Simulation summary

formula & space group & functional & remark & result \\
\hline
LaGa6Pd & P4/mmm & r2SCAN+SOC & doubtful & DOS within ~0.2 eV of EF 0.273 states/eV per atom \\
MoPt2-type Pt2W & - & rev-vdW-DF2 & - & DOS within ~0.2 eV of EF 0.562 states/eV per atom; mean Fermi velocity ⟨vF⟩ 5.568 10⁵ m/s \\